Simulation summary

r2SCAN+rVV10 run on SSr2Te (No. 123) finished: net spin moment = 0.00 μB per atom
r2SCAN run on Au4Mg2Sr (No. 139) finished: net spin moment = 0.00 μB per atom
r2SCAN run on Ge2O7Sc2 (No. 14) finished: net spin moment = 0.00 μB per atom
OFR2 run on Mn5Co3 (Cmmm) finished: net spin moment = 0.17 μB per atom
r2SCAN run on Mg2WPt9 (P4/mmm) finished: net spin moment = 0.00 μB per atom
r2SCAN run on Al4CoSr (No. 51) finished: net spin moment = 0.00 μB per atom
r2SCAN+rVV10 run on F6K2MgZn (No. 225) finished: net spin moment = 0.00 μB per atom
r2SCAN run on CdLi2Si (No. 194) finished: net spin moment = 0.00 μB per atom
r2SCAN run on K3O8P2Tb (No. 11) (remark: 4f moments left out) finished: net spin moment = 0.00 μB per atom
r2SCAN run on CaIr2P2 (No. 154) finished: net spin moment = 0.00 μB per atom
r2SCANh run on Al16C8TeS7 (I-4) finished: net spin moment = 0.00 μB per atom
r2SCAN run on C3N2Zr5 (No. 166) finished: net spin moment = 0.00 μB per atom
r2SCAN run on CoPtO2 (R-3m) finished: net spin moment = 0.00 μB per atom
r2SCAN+rVV10 run on Cd7CrCu16S16Sn8Te16 (No. 42) (remark: the magnetic order is undecided) finished: net spin moment = 0.06 μB per atom
r2SCAN run on Zr3Mn4Si4 (Immm) finished: net spin moment = 0.00 μB per atom
r2SCAN+rVV10 run on D03 Ta3W finished: net spin moment = 0.00 μB per atom